{"compound": "3C-SiC", "system": "scandium replacing carbon (Sc_C), relaxed off-site Sc, interstitial–vacancy-like configuration, defect charge +1, excluding scattering by free electrons and holes", "method": "HSE06 (partly with r2SCAN force constants) + T-matrix and Boltzmann transport", "remark": "the same calculation in r2SCAN missed its lab check on dopants that give free carriers; the defect's scattering is probably a little low; may not be converged in the phonon mesh; from a small supercell, whose images affect the defect strongly", "defect density required to reduce the lattice thermal conductivity by 10% at 300 K [cm^-3]": 2.4e+18, "defect density required to reduce the lattice thermal conductivity by 50% at 300 K [cm^-3]": 4e+19}